DFT results

r2SCAN run on cuprite (Cu2O), (Zn(Cu)–Cl(O)) defect complex, defect charge of 0 finished: ⟨q_Bader⟩ over 2 Cu atoms at 3.7 Å from the defect centre = 0.54 e, Bader charge of one Cu atom 3.9 Å from the defect center = 0.57 e, ⟨q_Bader⟩ over 2 Cu atoms at 4.0 Å from the defect centre = 0.59 e, Bader charge of one O atom 4.1 Å from the defect center = -1.10 e, ⟨q_Bader⟩ over 2 O atoms at 4.2 Å from the defect centre = -1.09 e, Bader charge of one Cu atom 4.3 Å from the defect center = 0.54 e